Calculated properties

When Ni on the Co site (Ni_Co) in ordered Ta0.5Nb0.5Co2 in #216 (1 in every 16 substituted) is calculated with DFT (PBEsol), the substitution energy E_sub is -0.01 eV. When the (001) face of rutile-type ZrO2 (8.1 Å thick film) is calculated with DFT-LDA, the ionization potential (IP) is 5.49 eV.